| Compound | Symmetry | System | Method | Result | observed |
|---|---|---|---|---|---|
| ordered InP₀.₅As₀.₃₇₅Sb₀.₁₂₅ | Cm, monoclinic | V_In⁰ center (site 3 of 8), 32-atom simulation cell | DFT (r2SCAN) | calculated largest gap near EF 0.323 eV; calculated HOMO-LUMO gap 0.000 eV | - |
| sulphotsumoite (Bi₃Te₂S) | - | - | r2SCAN+D3(BJ) | unit cell dimension a 4.321 Å; c-axis lattice parameter 23.88 Å | a = 4.316, c = 23.43 Å (sulphotsumoite) |